First-principles data

According to PBEsol, the band of the O-H stretch of OH bonded to Si (3 modes per cell) at the reacting site before the step O-H* + HfBr4 → O-HfBr3* + HBr on hydroxylated α-cristobalite SiO2(101) (single silanols, 4.9 OH/nm²) (cell area 1.6 nm²) (remark: not checked against measurements) has an integrated IR absorption intensity per cell, polarised along the surface normal of 4.5 km/mol.
At the r2SCAN+rVV10 level, the band of the antisymmetric N-H stretch of NH2 bonded to Si (4 modes per cell) at the reacting site before the step N-H* + HfCl4 → N-HfCl3* + HCl on Si(100)-(2×1) surface made up of H–Si–Si–NH2 dimers with all NH2 groups on one side of the row (cell area 1.2 nm²) (remark: not checked against measurements; this method's intensities are noisy on Si and Ge, and weak ones by twofold or more) shows an integrated IR absorption intensity per cell, polarised along the surface normal of 3.3 km/mol.